Calculated properties

When an O atom (in H3OSi; bonded to H and Si) of reacted SiH3(OH) (split into H3OSi (on Cu) and H (on Cu)) on bare Cu(111) surface (areal coverage of 1.14 per square nanometer) is calculated with r²SCAN+rVV10 (remark: other products may be lower), the bond length O-H is 0.96 Å, the bond length O-Si is 1.65 Å and the height above the adsorbate-free surface's top heavy atom is 3.0 Å.
When a surface O atom (bonded to H and Si, and to Al of the adsorbate; 0.1 Å below the adsorbate-free surface's top heavy atom) beside the adsorbed product of the step O-AlEt2* + O3 → O-AlEt(CH2CH2-OOOH)* (earlier: AlEt3 monomer binds at O-H and loses Et as C2H6) on (101) face of alpha-cristobalite SiO2 carrying 4.9 hydroxyls per square nanometre as single silanols (areal coverage of 0.61 per square nanometer) is calculated with r²SCAN+rVV10 (remark: the product may have lower forms), the bond length O-H is 0.97 Å, the bond length O-Si is 1.68 Å and the bond length O-Al (to the adsorbate) is 1.99 Å.
When a surface O atom (bonded to H and 2 Sn; level with the adsorbate-free surface's top heavy atom) beside reacted hexafluoroacetylacetone (enol) (split into C5HF6O2 (on Sn) and H (on O)) on bare rutile SnO2(110) (coverage 0.78 per nm²) is calculated with r²SCAN+rVV10 (remark: other products may be lower), the bond length O-H is 0.97 Å and the bond length O-Sn is 2.12 Å.
We ran r²SCAN+rVV10 on a surface O atom (bonded to H and Si, and to In of the adsorbate; donating an H bond to O; 0.1 Å below the adsorbate-free surface's top heavy atom) beside intact adsorbed InCl3 on Si(100)-(2×1), with one OH and one H on each dimer, and every OH on the same side of the row (coverage 0.85 per nm²) (remark: the surface is metastable, as it has a lower form) and found that its bond length O-H is 0.99 Å, its bond length O-Si is 1.73 Å, its bond length O-In (to the adsorbate) is 2.17 Å and its hydrogen-bond length from H to its acceptor (donated to O) is 1.84 Å.
When a surface O atom (bonded to H and 2 Al, and to Al of the adsorbate; level with the adsorbate-free surface's top heavy atom; one of 2 alike) beside the adsorbed product of the step O-H* + AlMe2(OiPr) → O-AlMe(OiPr)* + CH4 on hydroxylated α-Al2O3(0001) surface with 15.3 bridging OH groups per nm² (areal coverage of 0.73 per square nanometer) is calculated with r²SCAN+rVV10 (remark: the product may have lower forms), the bond length O-H is 0.96 Å, the shortest bond length O-Al is 1.89 Å, the longest bond length O-Al is 2.01 Å and the bond length O-Al (to the adsorbate) is 2.11 Å.
We ran r²SCAN+rVV10 on a surface O atom (bonded to H and Hf, and to Ti of the adsorbate; level with the adsorbate-free surface's top heavy atom; one of 2 alike) beside intact adsorbed TiI4 on OH-terminated amorphous HfO2 (6.7 OH nm⁻²) (areal coverage of 0.84 per square nanometer) (remark: one small patch, and a learned potential made the glass) and found that its bond length O-H is 0.97 Å, its bond length O-Hf is 2.17 Å and its bond length O-Ti (to the adsorbate) is 2.03 Å.
We ran r²SCAN+rVV10 on a surface O atom (bonded to H and Zn, and to Si of the adsorbate; donating an H bond to O; 0.7 Å above the adsorbate-free surface's top heavy atom) beside intact adsorbed SiH2Cl2 on (0001)-oriented wurtzite-phase ZnO, surface-hydroxylated to 5.6 bridging OH groups/nm² (areal coverage of 0.92 per square nanometer) (remark: the slab has an unscreened polarization field; at best metastable, as a reacted form is lower; a bond of the surface opens) and found that its bond length O-H is 1.01 Å, its bond length O-Zn is 2.01 Å, its bond length O-Si (to the adsorbate) is 1.72 Å and its hydrogen-bond length from H to its acceptor (donated to O) is 1.57 Å.
When an O atom (in OH; bonded to H, and to 3 W of the surface) of the adsorbed product of the step H2O → OH* + H* (H2O dissociates at a bond to H) on W(110) with one threefold-site O atom per two top-layer W atoms (2×1 periodicity) (areal coverage of 0.88 per square nanometer) is calculated with r²SCAN+rVV10 (remark: the product may have lower forms), the bond length O-H is 0.97 Å, the shortest bond length O-W (to the surface) is 2.09 Å, the longest bond length O-W (to the surface) is 2.27 Å and the height above the adsorbate-free surface's top heavy atom is 0.3 Å.
When a surface O atom (bonded to H and Zr, and to Ga of the adsorbate; 0.9 Å above the adsorbate-free surface's top heavy atom) beside intact adsorbed GaEt3 on hydroxylated monoclinic ZrO2(-111), with 4.5 bridging OH per nm² (coverage 0.75 per nm²) is calculated with r²SCAN+rVV10 (remark: a bond of the surface opens), the bond length O-H is 0.96 Å, the bond length O-Zr is 2.14 Å and the bond length O-Ga (to the adsorbate) is 2.02 Å.